Computed values

[DFT-PBEsol] amorphous SiO2 with 4.1 OH/nm², band of the antisymmetric Si-O stretch of O bonded to two Si (one mode per cell) at the reacting site after the step O-H* + SiH3(NiPr2) → O-SiH3* + HNiPr2, 1.5 nm² cell (remark: not checked against measurements; one small patch, and a learned potential made the glass; the product may have lower forms; rough, from few k-points): infrared intensity (per cell, summed over both in-plane directions) = 370 km/mol
[r²SCAN+rVV10] hydroxylated m-HfO2(-111) surface (OH coverage: 2.3 nm⁻² terminal, 2.3 nm⁻² bridging), band of the bend of OH bonded to two Hf (the higher in wavenumber of 2 such; one mode per cell) at the reacting site after the step O-H* + ZrCl4 → O-ZrCl3* + HCl, 1.3 nm² cell (remark: not checked against measurements; the product may have lower forms): infrared intensity (per cell, field normal to the surface) = 1.0 km/mol
[r²SCAN+rVV10] NH2/NH-terminated β-Si3N4(0001) (6.0 NH2 nm⁻², 6.0 NH nm⁻²), band of the scissor of NH2 bonded to Hf (mixed with the scissor of NH2 bonded to Hf and Si; 3 modes per cell) at the reacting site before the step N-H* + N-Hf(NH2)3* → (N)2Hf(NH2)2* + NH3 (earlier: HfCl4 binds at N-H and loses Cl as HCl, then NH3 replaces the grafted group's Cl with NH2, releasing HCl (three times)), 1.5 nm² cell (remark: not checked against measurements): infrared intensity (per cell, field normal to the surface) = 39 km/mol
[rev-vdW-DF2] Mo(110), with half a layer of O in threefold hollows (2×1), band of the C-H stretch of CH3 bonded to N (the lower in wavenumber of 2 such; one mode per cell) at the reacting site after the step SiMe3(NMe2) → SiMe3* + NMe2*, 1.1 nm² cell (remark: not checked against measurements; the product may have lower forms): infrared intensity (per cell, field normal to the surface) = 4.0 km/mol
[r²SCAN+rVV10] otherwise hydrogen-terminated Si(110) surface, band of the Si-H stretch of SiH bonded to two Cl and Ge (one mode per cell) at the reacting site after the step SiHCl3(g) → SiHCl2* + Cl* (at two bonded surface atoms (bare Ge and bare Ge)), 1.3 nm² cell (remark: not checked against measurements; the product may have lower forms): infrared intensity (per cell, field normal to the surface) = 0.0 km/mol
[r²SCAN+rVV10] hydroxylated (0001) surface of α-Al2O3 at a bridging OH coverage of 15.3 nm⁻², band of the O-H stretch of weakly hydrogen-bonded OH bonded to two Al (one mode per cell) at the reacting site after the step O-SiMe3* + TiCl4 → O-TiCl3* + SiMe3Cl (earlier: SiMe3(NMe2) binds at O-H and loses NMe2 as HNMe2), 1.4 nm² cell (remark: not checked against measurements; the product may have lower forms): infrared intensity (per cell, field normal to the surface) = 46 km/mol
[DFT-PBEsol] H2S/zb-ZnS(110) (one molecule per top-layer Zn, 1/3 dissociated into SH and H), band of the S-H stretch of hydrogen-bonded SH2 bonded to Zn (one mode per cell) at the reacting site before the step S-H* + SiMe3(NMe2) → S-SiMe3* + HNMe2, 1.2 nm² cell (remark: not checked against measurements; rough, from few k-points): infrared intensity (per cell, summed over both in-plane directions) = 1900 km/mol
[DFT-PBEsol] adsorbate-free TiN(100), band of the antisymmetric Si-C stretch of CH3 bonded to Si (mixed with the rock of CH3 bonded to Si; the lower in wavenumber of 2 such; 2 modes per cell) at the reacting site after the step SiMe3Cl → SiMe3* + Cl*, 1.2 nm² cell (remark: not checked against measurements; the product may have lower forms): infrared intensity (per cell, field normal to the surface) = 0.0 km/mol
[rev-vdW-DF2] pristine Rh(111), band of the umbrella of CH3 bonded to Al and Rh (one mode per cell) at the reacting site before the step Cl* + AlMe2* → AlMe2Cl (earlier: AlMe2Cl monomer dissociates at its bond to Cl), 1.0 nm² cell (remark: not checked against measurements): infrared intensity (per cell, field normal to the surface) = 0.2 km/mol
[r²SCAN+rVV10] bare Ge(001)-2×1, band of the Si-Si stretch of SiH3 bonded to Si (one mode per cell) at the reacting site after the step Si2H6(g) → Si2H5* + H* (at neighbouring atoms of two dimers in one row (bare Ge and bare Ge)), 2.6 nm² cell (remark: not checked against measurements; the product may have lower forms): infrared intensity (per cell, field normal to the surface) = 0.9 km/mol
[r²SCAN+rVV10] (-111) facet of monoclinic ZrO2 hydroxylated to 4.5 bridging OH sites per nm², band of the O-H stretch of hydrogen-bonded OH bonded to two Zr (one mode per cell) at the reacting site after the step O-H* + HfCl4 → O-HfCl3* + HCl, 1.3 nm² cell (remark: not checked against measurements; the product may have lower forms): infrared intensity (per cell, field normal to the surface) = 46 km/mol
[DFT-PBEsol] pristine Ir(111), band of the Ir-O stretch of O bonded to Ir and Mo (one mode per cell) at the reacting site after the step MoO2Cl* → MoO2* + Cl* (earlier: MoO2Cl2 dissociates at its bond to Cl), 1.0 nm² cell (remark: not checked against measurements; the product may have lower forms): infrared intensity (per cell, field normal to the surface) = 5.3 km/mol
[r²SCAN+rVV10] GaN(0001), with OH on three in four of the top Ga atoms and H2O on the rest, band of the torsion of OH bonded to Ga (mixed with the Ga-O stretch of OH bonded to Ga; the highest in wavenumber of 4 such; one mode per cell), 1.0 nm² cell (remark: not checked against measurements; the slab has an unscreened polarization field): infrared intensity (per cell, field normal to the surface) = 38 km/mol
[rev-vdW-DF2] pristine Ru(0001), band of the rock of CH2 bonded to N and Ru (mixed with the twist of CH2 bonded to N and Ru; one mode per cell) at the reacting site after the step NMe2* → MeN=CH2* + H* (earlier: NMe2 is adsorbed alone), 1.0 nm² cell (remark: not checked against measurements; the product may have lower forms): infrared intensity (per cell, field normal to the surface) = 0.0 km/mol
[DFT-PBEsol] amorphous InGaZnO4 with 6.9 OH per nm², band of the scissor of SiH2 bonded to N and O (one mode per cell) at the reacting site before the step O-SiH2(NHtBu)* + H2O → O-SiH2(OH)* + tBuNH2 (earlier: SiH2(NHtBu)2 binds at O-H and loses NHtBu as tBuNH2), 1.2 nm² cell (remark: not checked against measurements; one small patch, and a learned potential made the glass; rough, from few k-points): infrared intensity (per cell, summed over both in-plane directions) = 98 km/mol
[DFT-PBEsol] hydroxylated anatase TiO2(001) at a terminal-OH coverage of 4.7 per square nanometre, band of the O-H stretch of hydrogen-bonded OH bonded to Ti (the higher in wavenumber of 2 such; one mode per cell), 1.3 nm² cell (remark: not checked against measurements; the real surface's full reconstruction is left out): infrared intensity (per cell, field normal to the surface) = 11 km/mol
[r²SCAN+rVV10] bare (0001) surface of hexagonal La2O3, band of the antisymmetric C-H stretch of CH3 bonded to Si (the lower in wavenumber of 2 such; 5 modes per cell) at the reacting site after the step SiMe3(NMe2) → SiMe3* + NMe2*, 1.2 nm² cell (remark: not checked against measurements; the product may have lower forms): infrared intensity (per cell, field normal to the surface) = 13 km/mol